First-principles data

According to rev-vdW-DF2, stannous bromide (SnBr$_{2}$) (Pnma, orthorhombic) has an electron band mass of 0.53 m0.
At the DFT-PBEsol level, Na1 Nb1 S3 (R3c, rhombohedral) shows an electron band mass of 0.39 m0.